Q: What does r²SCAN+rVV10 give for TlCuPaTe<sub>3</sub> (No. 63)?
A: The electron band mass is 4.70 m_e.

Task: estimate the r²SCAN+rVV10 result for C12H24Al2F12N24Zn3 (R-3).
Answer: electron band mass 20.00 m_e

Q: What does r²SCAN+rVV10 give for TlScSe<sub>4</sub> (No. 125)?
A: The electron band mass is 0.44 m_e.

Q: What does r²SCAN+U give for BaSr3Mo4O12 (P4/nmm)?
A: The electron band mass is 4.20 m_e.